When the etch step (*Si)2(*SiH)GeH + H2O2(g) → (*Si)(*SiH)GeH(OH) + *Si(OH) (H2O2 breaking the Ge-Si back bond) on Si₀.₅Ge₀.₅(100)(2×1) with one H per dimer atom (initial bond lengths at one Ge site: Ge–H 1.54 Å, Ge–Si 2.40, 2.41, 2.44 Å, cell area 1.22 nm²) is calculated with r2SCAN+rVV10 (remark: one random arrangement of the alloy), the length of the new Ge-O bond in the product is 1.84 Å and the length of the new Si-O bond in the product is 1.65 Å.
We ran r2SCAN+rVV10 on the reaction GeCl4 → GeCl3* + Cl* on amorphous Al2O3 with 7.2 OH per nm² (1.11 nm² cell) (remark: a product has no bond to the surface, and might desorb; one patch of a glass that a learned potential made; the slab has a lower form) and found that its length of the new Ge-O bond in the product is 1.74 Å and its length of the new Cl-Al bond in the product is 2.15 Å.